Computed values

When AgBaLaTe<sub>3</sub> in No. 63 is calculated with r²SCAN+rVV10, the bulk modulus K is 37 GPa.